Computed values

We ran r2SCAN meta-GGA on Sc₂Zr₃Ti₃P₄ (Pmn2₁, #31) ((2+2) SL) and found that its Zr–neighbour distance averaged over the 5 closest atoms is 2.727 Å.